Computed values

Within PBE+D3(BJ), AlGaCO (Pm) is found to have a formation energy from the elements of -0.81 eV per atom.
Within r2SCAN+rVV10, Al12P10SbAs (Amm2) (remark: doubtful: it includes the strain energy of another functional's geometry) is found to have a formation energy from the elements of -0.65 eV per atom.
AgBa2Si3 (Fddd, no. 70) was studied in DFT-PBEsol (remark: doubtful: it includes the strain energy of another functional's geometry), where its formation energy from the elements equals -0.47 eV per atom.
cobalt antimony sulfide (P213, no. 198) was studied in SevenNet-l3i5 (machine-learned potential), where its formation energy from the elements equals -0.37 eV per atom.